Calculated properties

[PBEsol] ZrO2, tetragonal, S.G. P42/nmc, 12.5% of cation sites occupied by Ce, in-plane lattice fixed to the polar phase's (001) plane at +2% biaxial strain, most stable orientation of this phase, one Zr28Ce4O64 special quasirandom structure (remark: not checked against measurements; the tetragonal cell is distorted, and is tetragonal only on average): computed band gap (counting any defect levels) = 2.20 eV
[PBEsol] Hf0.5Zr0.5O2 with the monoclinic P21/c structure, La acceptors on 12.5% of the cation sublattice, O-site vacancies (3.12%) providing charge compensation, in-plane lattice fixed to the polar phase's (111) plane at +2% biaxial strain, most stable orientation of this phase, one Hf14Zr14La4O62 special quasirandom structure (remark: not checked against measurements): computed band gap (counting any defect levels) = 3.63 eV
[HSE06] monoclinic (P21/c) ZrO2 with V on 12.5% of the cation sites and compensating vacancies on 3.12% of the cation sites, stress-free, one quasi-random Zr27V4O64 cell (remark: not checked against measurements): computed band gap (counting any defect levels) = 3.85 eV
[HSE06 on r²SCAN+rVV10 geometries] wz-Ga0.75Sc0.25N with a cation-site In concentration of 12.5%, zero stress, one Ga30Sc12In6N48 SQS supercell, coherent switching path through the planar layered-hexagonal structure: computed band gap (at the transition state) = 2.51 eV
[HSE06 on r²SCAN+rVV10 geometries] wz-GaN with a cation-site Gd concentration of 41.7%, zero stress, one Ga28Gd20N48 SQS supercell, coherent switching path through the planar layered-hexagonal structure (remark: 4f levels left out): computed band gap (at the transition state) = 2.09 eV
[HSE06 on r²SCAN+rVV10 geometries] rutile TiO2, (100) film strained 25% of the way to the lattice of RuO2, space group Pnnm (remark: not checked against measurements; its symmetry isn't settled): computed band gap = 3.38 eV
[r²SCAN] Mg/Si co-substituted AlN in the layered hexagonal phase, kept flat, with cation-site fractions of 16.7% and 16.7%, respectively, stress-free, Al32Mg8Si8N48 SQS supercell, one configuration (remark: the same calculation in HSE06 missed its lab check): computed band gap (counting any defect levels) = 3.45 eV
[HSE06 on r²SCAN+rVV10 geometries] Al0.83Sc0.17N, layered hexagonal, buckling suppressed by constraint, Lu dopant on 12.5% of cation sites, stress-free, Al34Sc8Lu6N48 SQS supercell, one configuration (remark: this method missed its lab check): computed band gap (counting any defect levels) = 2.98 eV
[HSE06] wurtzite Al0.67Sc0.33N with Zn on 4.17% of the cation sites and Si on 4.17% of the cation sites, stress-free, one quasi-random Al28Sc16Si2Zn2N48 cell (remark: this method missed its lab check): computed band gap (counting any defect levels) = 4.23 eV
[HSE06 on r²SCAN+rVV10 geometries] cation-codoped polar orthorhombic Hf0.5Zr0.5O2 containing Lu (3.12% of cation sites) and Ta (3.12% of cation sites), no applied stress, one quasirandom Hf15Zr15LuTaO64 supercell, lowest-energy route found for polarity inversion of 32 f.u., path unconstrained: computed band gap (at the transition state) = 5.56 eV
[HSE06] P21/c-phase Hf0.5Zr0.5O2 with 3.12% of cation sites Al, 3.12% of cation sites Sc and 1.56% of O sites vacant to compensate charge, stress-free, Hf15Zr15AlScO63 SQS supercell, one configuration (remark: not checked against measurements): computed band gap (counting any defect levels) = 5.34 eV
[HSE06] baddeleyite-type (P21/c) Hf0.5Zr0.5O2 with Sc substituting 6.25% of the cations, dopant-compensating vacancies on 1.56% of the O sites and additional uncompensated vacancies on 1.56% of the O sites, stress-free, Hf15Zr15Sc2O62 SQS supercell, one configuration (remark: not checked against measurements): computed band gap (counting any defect levels) = 2.34 eV
[HSE06] polar orthorhombic (Pca21) HfO2 with Zr on 25% of the cation sites, stress-free, one quasi-random Hf24Zr8O64 cell: computed band gap (counting any defect levels) = 5.84 eV
[r²SCAN] layered hexagonal (held flat) AlN with Zn on 8.33% of the cation sites and Si on 8.33% of the cation sites, clamped to the wurtzite phase's (0001) plane at 0% biaxial strain, one quasi-random Al40Zn4Si4N48 cell (remark: the same calculation in HSE06 missed its lab check): computed band gap (counting any defect levels) = 3.74 eV
[PBEsol] Y/Ta co-substituted Hf0.5Zr0.5O2 (monoclinic, P21/c) with cation fractions of 6.25% and 6.25%, respectively, in-plane lattice fixed to the polar phase's (001) plane at -2% biaxial strain, most stable orientation of this phase, one Hf14Zr14Y2Ta2O64 special quasirandom structure (remark: not checked against measurements): computed band gap (counting any defect levels) = 3.56 eV
[r²SCAN+rVV10] t-BaTiO3, 180° domain wall, (100) wall plane, at -3% biaxial strain perpendicular to the polar axis (remark: not checked against measurements): computed band gap (of a single domain, on the supercell's k-mesh) = 2.35 eV, computed band gap (with the walls, on the supercell's k-mesh) = 2.33 eV, valence band edge relative to a single domain's = 0.00 eV, conduction band edge relative to a single domain's = -0.01 eV
[r²SCAN+rVV10] defective monoclinic Hf0.5Zr0.5O2 (P21/c) containing non-charge-compensated O vacancies, 3.12% of O sites, stress-free, Hf16Zr16O62 SQS supercell, one configuration (remark: not checked against measurements): computed band gap (counting any defect levels) = 1.19 eV
[HSE06 on r²SCAN+rVV10 geometries] monolayer H-MoTe2 on a polar monolayer of CuInP2S6, √3×√3 on 1×1 cells, rotated by 30°, the polar layer strained to fit, the polar layer's dipole towards H-MoTe2, which lies on its side with the Cu (remark: not checked against measurements): computed band gap = 1.54 eV
[PBEsol] perovskite CaTiO3 with 5 Hf for Ti in 8 formula units, one quasi-random cell, stress-free, space group P1 (remark: not checked against measurements): computed band gap = 2.97 eV
[HSE06 on r²SCAN+rVV10 geometries] Pca2₁ Hf0.5Zr0.5O2 with 6.25% La on cation sites, compensated by vacancies on 1.56% of O sites, (001) film biaxially strained by -3%, one Hf15Zr15La2O63 SQS, P reversal in 32 f.u., lowest path found, path unconstrained: computed band gap (at the transition state) = 5.25 eV
[HSE06 on r²SCAN+rVV10 geometries] cation-codoped polar orthorhombic Hf0.5Zr0.5O2 containing Sc (12.5% of cation sites) and Ta (12.5% of cation sites), mechanically free, single SQS configuration Hf12Zr12Sc4Ta4O64, uniform polarization flip, spacer layers turn polar and polar layers turn into spacers (remark: another path to the same state is lower): computed band gap (at the transition state) = 5.64 eV
[HSE06 on r²SCAN+rVV10 geometries] Ge-doped wurtzite Zn0.67Mg0.33O with Ge on 2.08% of cation sites and charge-compensating vacancies on 2.08% of cation sites, stress-free, Zn30Mg16GeO48 SQS supercell, one configuration (remark: this method missed its lab check): computed band gap (counting any defect levels) = 2.89 eV
[HSE06 on r²SCAN+rVV10 geometries] antipolar o-Hf0.5Zr0.5O2 (Pbca) with 6.25% Ga cation substitution compensated by 1.56% vacancies on the O sublattice, in-plane lattice fixed to the polar phase's (111) plane at +1% biaxial strain, most stable orientation of this phase, one Hf15Zr15Ga2O63 special quasirandom structure (remark: not checked against measurements): computed band gap (counting any defect levels) = 5.34 eV
[HSE06 on r²SCAN+rVV10 geometries] antipolar o-ZrO2 (Pbca) with 6.25% Dy cation substitution compensated by 1.56% vacancies on the O sublattice, stress-free, Zr30Dy2O63 SQS supercell, one configuration (remark: not checked against measurements; 4f levels left out): computed band gap (counting any defect levels) = 4.92 eV
[HSE06] P21/c-phase Hf0.5Zr0.5O2 with 6.25% of cation sites Gd, 6.25% of cation sites Ga and 3.12% of O sites vacant to compensate charge, stress-free, Hf14Zr14Gd2Ga2O62 SQS supercell, one configuration (remark: not checked against measurements; 4f levels left out): computed band gap (counting any defect levels) = 5.54 eV
[HSE06] wz-Al0.83Sc0.17N with a cation-site Gd concentration of 16.7%, stress-free, Al32Sc8Gd8N48 SQS supercell, one configuration (remark: this method missed its lab check; 4f levels left out): computed band gap (counting any defect levels) = 4.11 eV
[HSE06 on r²SCAN+rVV10 geometries] Sc-substituted polar orthorhombic HfO2 with Sc on 6.25% of cation sites, having compensating vacancies on 1.56% and uncompensated vacancies on 1.56% of its O sites, zero pressure, single Hf30Sc2O62 SQS realization, uniform (no nucleation or domain walls) switching through the tetragonal phase: computed band gap (at the transition state) = 2.49 eV
[HSE06 on r²SCAN+rVV10 geometries] polar orthorhombic (Pca2_1) HfO2, Sn on 6.25% of cation sites, uncompensated O vacancies on 1.56% of O sites, stress-free, Hf30Sn2O63 SQS supercell, one configuration (remark: not checked against measurements): computed band gap (counting any defect levels) = 3.74 eV
[HSE06 on r²SCAN+rVV10 geometries] wz-GaN with a cation-site La concentration of 16.7%, biaxially strained (-2%) (0001) film, single Ga40La8N48 SQS, coherent polarization reversal through the layered hexagonal phase: computed band gap (at the transition state) = 2.02 eV
[r²SCAN] Pca2₁ HfO2 with 6.25% Y on cation sites, compensated by vacancies on 1.56% of O sites, (111)-oriented film at -1% biaxial strain, single Hf30Y2O63 special quasirandom structure (remark: not checked against measurements): computed band gap (counting any defect levels) = 3.89 eV
[HSE06 on r²SCAN+rVV10 geometries] bilayer of α-In2Se3-type In2S3 (fourfold side down) in AbBcA CbBaC stacking, stacking listed bottom to top, anions in uppercase (remark: not checked against measurements; a layer's own planes slip at some shifts, so it may keep its form only by symmetry): computed band gap = 0.43 eV
[HSE06] tetragonal (P42/nmc) Hf0.5Zr0.5O2 with Co on 9.38% of the cation sites and compensating vacancies on 4.69% of the O sites, stress-free, one quasi-random Zr15Hf14Co3O61 cell (remark: not checked against measurements; the tetragonal cell is distorted, and is tetragonal only on average): computed band gap (counting any defect levels) = 4.52 eV